DFT results

Crystal & Space group & System & Theory & Remark & Result \\
\hline
Al8Mo3 & C2/m & Mo vacancy, site of multiplicity 2 and symmetry 2/m, cell with β = 101° & r2SCAN + dilute-defect thermodynamics & this method missed its lab check on diffusion in compounds; uses lower magnetic states in which it wasn't relaxed & Arrhenius formation energy at 300 °C at exact stoichiometry 1.87 eV; apparent activation energy of defect formation at 300 °C for a 0.2 at.% Al excess 0.31 eV; apparent activation energy of defect formation at 300 °C for a 0.2 at.% Mo excess 3.24 eV \\
wurtzite GaN & P63mc, no. 186 & gallium-site iron, charge +1, 4 unpaired electrons & r2SCAN meta-GGA & sensitive to a small gap between the defect's levels & on-site force constant of Fe along the softest direction 15.9 eV/Å²; on-site force constant of Fe along the intermediate principal axis 20.4 eV/Å²; Fe self-force constant along the stiffest principal axis 20.5 eV/Å² \\
mitrofanovite Pt3Te4 & R-3m & r2SCAN structure & HSE06 + Boltzmann transport with a constant mean free path & not checked against measurements; without dispersion, so weakly bound layers or chains may lie too far apart & transverse orbital magnetoresistance Δρ/ρ at Bλ = 100 T nm (averaged over three axes) 1.3 %; transverse orbital magnetoresistance Δρ/ρ at Bλ = 1000 T nm (averaged over three axes) 45 %; orbital Δρ/ρ (B ∥ I, three-axis average, Bℓ = 100 T nm) 1.3 %; orbital Δρ/ρ (B ∥ I, three-axis average, Bℓ = 1000 T nm) 45 % \\
gas-phase reaction CHCCHCCHCHO → CHCCCCHCHO + H & - & - & RPBE//PBE0-D3(BJ) & not checked against measurements & enthalpy of reaction at 298 K 296.3 kJ mol⁻¹ \\
amorphous InGaZnO_x (In/Ga/Zn molar ratio 5/1/6) & - & In atom (bonded to 5 O; to 6 O without the defect; 2.45 Å from the defect) at an O vacancy (charge +2; the missing O was bonded to 2 In and 1 Zn; nearest metals Zn at 2.1 Å, In at 2.4 Å, In at 2.4 Å, Zn at 3.0 Å and In at 3.3 Å) & r2SCAN meta-GGA & not checked against measurements; a learned potential made the glass; includes a lasting rearrangement of the glass; without the cell's charged background, about 0.2 eV higher per unit of positive charge; with the core hole its sign may differ & initial-state In 1s core-level shift (CLS) from the mean In binding energy in the defect-free film 0.27 eV; ΔEB(In 1s, initial state) with respect to the same site in the defect-free cell 0.25 eV \\
amorphous SiO2 film surface with an areal OH density of 4.1/nm² & - & reaction O-[C8H11O2Si]* + HfCl4 → O-HfCl3* + [C8H11O2Si]Cl at a full inhibitor layer of trimethoxy(phenyl)silane (bound by SiPh(OMe)3 + H* → SiC8H11O2* + CH4O; 2.1 per nm²), less one molecule per cell,, 1.45 nm² cell, gas at 10 Pa & transition-state theory on ωB97M-V//r2SCAN+rVV10 & not checked against measurements; one patch of a glass that a learned potential made; the reference layer relaxed to a lower form; the slab has a lower form; with estimated vibrations & log10 of the first-order rate constant for reaction of the adsorbed species, in s⁻¹, at 250 °C -9.9 \\
bare W(110) slab & - & reaction WCl5 → WCl4* + Cl* at a full inhibitor layer of aniline (bound by aniline → C6H6N* + ½ H2; 2.0 per nm²), less one molecule per cell,, 1.48 nm² cell & r2SCAN+rVV10 & not checked against measurements & ETS − E(separated reactants) -6.32 eV; Ea from the adsorbed state 0.25 eV; reaction energy from the separated reactants to the adsorbed products -6.71 eV \\
ZnGaInO4 & P2/m, no. 10 & indium monovacancy neighboring oxygen-site nitrogen, Ga and Zn ordered in rows, charge 0, spin 1, on the In site with 6 O at a mean 2.19 Å and the O site with 1 Ga and 3 In at a mean 2.15 Å, about C1 symmetry & PBEsol on HSE06 geometries & - & total spin population on the Ga atoms 0.01 electrons; total spin population on the In atoms 0.10 electrons; total spin population on the N atoms 0.79 electrons; total spin population on the O atoms 1.03 electrons; total spin population on the Zn atoms 0.07 electrons \\